Formula	System	Functional	Remark	Lower limit of log10 of the uptake rate on W(110) over that on HfO2 (150 °C)	Lower limit of log10 of the uptake rate on W(110) over that on HfO2 (250 °C)	Lower limit of log10 of the uptake rate on W(110) over that on HfO2 (350 °C)	Upper limit of log10 of the uptake rate on W(110) over that on HfO2 (150 °C)	Upper limit of log10 of the uptake rate on W(110) over that on HfO2 (250 °C)	Upper limit of log10 of the uptake rate on W(110) over that on HfO2 (350 °C)
pristine W(110) compared to a-HfO$_2$ with a surface OH density of 6.7 per nm²	initial uptake of tetrakis(dimethylamido)hafnium after the inhibitor butanal (100 Pa; a layer with a one-molecule gap in each cell wherever it stays), at 10 Pa precursor	transition-state theory on optB88-vdW//r2SCAN+rVV10 (no better than guessing on published processes)	r2SCAN+rVV10 missed its lab check on sticking probabilities; first steps on ideal surfaces, not a film's selectivity; one patch of a glass that a learned potential made; the limits are for a further step that takes 1 s or no time; this approach missed its lab check on selectivity; uptake on HfO2 is rough; uptake on W(110) may be too high	-5.0	-6.1	-6.8	-2.7	-4.3	-5.3